Simulation summary

## TlAu3S2 in C2/m
r²SCAN results
mean distance d_avg of the 9 nearest atoms from the Tl site: 3.418 Å